{"formula": "monoclinic HfO₂", "sg": "P2₁/c", "case": "Mg-for-Hf substitution next to a Ti-for-Hf substitution, net spin 1 μB at charge -1 and 0 μB at charge -2", "xc": "DD-r2SCAN", "remark": "one charge is never the lowest (negative U); the host also self-traps holes; from an extrapolated curve; such barriers missed their lab check, and real ones can be far lower", "hole capture barrier Eb (classical, CCD, initial charge state q = -2) [eV]": 0.01, "Eb (Marcus), hole capture, q = -2 [eV]": 0.00}
{"formula": "diamond cubic Si", "sg": "Fd-3m", "case": "Bi on Si's site next to C on Si's site, net spin 0 μB at charge +1 and 1 μB at charge 0", "xc": "HISS", "remark": "from an extrapolated curve; such barriers missed their lab check, and real ones can be far lower", "classical barrier to electron trapping by the defect in charge state +1, from configuration-coordinate curves [eV]": 0.04, "non-radiative electron-capture barrier by Marcus theory, starting from charge state +1 [eV]": 0.00, "Eb (Marcus), hole capture, q = 0 [eV]": 0.23}